Calculated properties

We ran PBE on In2NAs (R3m) ((0001) in-plane biaxial strain of -3%) (remark: without LO-TO splitting) and found that its top zone-centre optical mode is 457 1/cm. When CuAu-ordered Ga2AsSb (P-4m2) is calculated with PET-OMAD-S+D3(BJ) (machine-learned potential), the cell volume per atom is 25 Å^3/atom. When MgCd3S2Se2 (Amm2) ((010) in-plane biaxial strain of +2.4%) is calculated with HSE06, the calculated E_g is 2.0 eV. When an atomically thin sheet of SnZnTe2 (in-plane strain: +1.5%, biaxial) is calculated with PBEsol (remark: doubtful), the VBM depth below vacuum is 5.7 eV.